B2GP-PLYP-D3(BJ)//ωB97X-D3(BJ) run on the gas-phase dissociative electron attachment e⁻ + PCl2(OtBu) → PCl2⁻ + OtBu (remark: not checked against measurements) finished: reaction threshold energy from thermochemistry at 0 K = 2.18 eV